Computed values

SrMg₂Rh in Cmcm, Ca substitutional on Mg (Ca_Mg), 1/16 substitution by r2SCAN → D(E) averaged from about 0.4 eV below to about 0.4 eV above EF 0.490 states/eV per atom
NbRu₂RhAl₂ in P4mm, (110) face, film 8.6 angstroms in thickness by r2SCAN → specific surface energy 2.19 J/m^2
beta-Al2TiO5 in Cmcm, Cd substituting for Al, 1 in 12 by PBEsol → substitution energy 7.56 eV
Fe₂Al₃ in I4/mmm, (001) face, film 14.2 angstroms in thickness by r2SCAN → work function 3.28 eV
BaRhIrSn₂ in P4/nmm by PBEsol → bulk modulus K 103 GPa
ZrTi₄Co in P4/mmm, Hf substitutional on Zr (Hf_Zr), 1/4 substitution by r2SCAN (remark: doubtful) → substitution energy 0.07 eV
In₅N₂As₂Sb in Cm, neutral As monovacancy (V_As) (site 2 of 2), 30-atom cell, chemical potentials of the pure elements by PET-MAD-S 1.6 (machine-learned potential) → energy of formation 1.07 eV
SrMgAg₅, film, in (100) orientation,, roughly 7 angstroms thick by BLYP (remark: doubtful) → D(E) averaged from about 0.2 eV below to about 0.2 eV above EF 0.350 states/eV per atom
TaNb₆ in I4/mmm, neutral Ta monovacancy (V_Ta), 35-atom supercell by r2SCAN → mean radial displacement of the defect's first coordination shell (positive outward) -0.131 Å, maximum host-atom displacement 0.134 Å
Sr₂SnI₆ in R3̄m, In substitutional on Sn (In_Sn), 1/4 substitution by r2SCAN+D3(BJ)-ATM (remark: doubtful: the moment doesn't fit the electron count, so bands are partly filled on this k-mesh) → total magnetic moment per cell 0.778 μ_B, maximum local spin moment 0.281 μ_B
La₂Fe₂GeSi in P4mm, neutral Fe on the Ge site (Fe_Ge), 24-atom supercell by HISS → spin polarisation near the Fermi level -33.54 %, maximum local spin moment 3.162 μ_B
V₂GaC in P6₃/mmc, Co substitutional on Ga (Co_Ga), 1/8 substitution by PBEsol → substitution energy 1.28 eV
RbGeH3 in P21/m by PET-OMat-S+D3(BJ) (machine-learned potential) → Voigt–Reuss–Hill shear modulus 8.96 GPa, E_VRH 22.04 GPa, max. Γ phonon freq. (computed cell) 1726 cm^-1, ν_VRH 0.230, aggregate compressional wave velocity VP 2.950 km s⁻¹, vt (polycrystal) 1.747 km s⁻¹
Pt₃Al in P4/mbm, Nb substitutional on Pt (Nb_Pt) (site 3 of 3), 1/24 substitution by HSE12s → D(E) averaged from about 0.4 eV below to about 0.4 eV above EF 0.344 states/eV per atom
InGa₂As₃ in P4̄m2, neutral In on the Ga site (In_Ga) (site 2 of 3), 24-atom supercell by r2SCAN → mean radial displacement of the defect's first coordination shell (positive outward) 0.127 Å, maximum host-atom displacement 0.129 Å
Zr4S3OH4Br4 in R3m by rMS-RPBEl (remark: doubtful: it includes the strain energy of another functional's geometry) → ZrSHBr–ZrOHBr mixing energy (R3m endmembers as reference) -3.965 meV atom⁻¹